[DFT (PBEsol)] LaRu₂GeN (100) surface [Cmcm], 5.9 Å thick film: electronic density of states near the Fermi level (within about 0.2 eV) = 0.732 states/eV per atom
[DFT-LDA] Ag₄SnSe₅, (001) film, approximately 8 Å thick, with Pb on the outermost Sn sites: electronic density of states near the Fermi level (within about 0.2 eV) = 0.696 states/eV per atom
[DFT-LDA] AgAl₇ [R3̄m]: electronic density of states near the Fermi level (within about 0.2 eV) = 0.381 states/eV per atom
[DFT (PBEsol)] Co₃PtPd₂ (100) surface [C2/m], 5.5 Å thick film: electronic density of states near the Fermi level (within about 0.2 eV) = 1.259 states/eV per atom, electron spin polarization in an energy window around E_F = -67.98 %, largest local spin magnetic moment μ_spin = 1.983 Bohr magnetons
[HSE06 hybrid DFT] CaIrFeGe₂ (100) surface [I4̄m2], 4.1 Å thick film: electronic density of states near the Fermi level (within about 0.2 eV) = 0.300 states/eV per atom, electron spin polarization in an energy window around E_F = 19.19 %, largest local spin magnetic moment μ_spin = 3.006 Bohr magnetons
[HSE12s] Sc₃Au₂Ga₄ (001) surface [C2/m], 21.9 Å thick film: electronic density of states near the Fermi level (within about 0.2 eV) = 0.339 states/eV per atom
[HSE06 hybrid DFT] Ni₂Zn₂Ge (101̄0) surface [P3̄m1], 3.4 Å thick film: electronic density of states near the Fermi level (within about 0.2 eV) = 0.418 states/eV per atom
[HISS+SOC] Y₂Nb₂C₃ (110) surface [C2/m], 9.7 Å thick film: electronic density of states near the Fermi level (within about 0.2 eV) = 0.312 states/eV per atom
[r2SCAN+D3(BJ)-ATM] MgZrRh (100) surface [P4/nmm], 9.7 Å thick film: electronic density of states near the Fermi level (within about 0.2 eV) = 0.562 states/eV per atom
[HISS] Mg₃Ru (100) surface [I4/mmm], 10.2 Å thick film (remark: doubtful: the cell's symmetry or starting geometry may have kept it from a lower structure): electronic density of states near the Fermi level (within about 0.2 eV) = 0.420 states/eV per atom
[r2SCAN+D3(BJ)] Ag2Te3 [Immm], (010) surface, 13.0 Å film (remark: doubtful): electronic density of states near the Fermi level (within about 0.2 eV) = 0.275 states/eV per atom
[v2-sregTM] Sc₂NiCu₆ (100) surface [C2/m], 10.9 Å thick film: electronic density of states near the Fermi level (within about 0.2 eV) = 0.508 states/eV per atom
[DFT (PBEsol)] Zr2PdAl, (110) film, about 11 Å thick: electronic density of states near the Fermi level (within about 0.2 eV) = 0.798 states/eV per atom
[DFT (PBEsol)] NpN [Fm-3m], (001) surface, 19.2 Å film: electronic density of states near the Fermi level (within about 0.2 eV) = 2.222 states/eV per atom, electron spin polarization in an energy window around E_F = 75.97 %
[DFT (PBEsol)] SnTe5 [P2/m], (100) surface, 21.9 Å film: electronic density of states near the Fermi level (within about 0.2 eV) = 0.599 states/eV per atom
[DFT (PBEsol)] V₄AuAlC₂ (112̄0) surface [P6̄m2], 4.3 Å thick film: electronic density of states near the Fermi level (within about 0.2 eV) = 0.633 states/eV per atom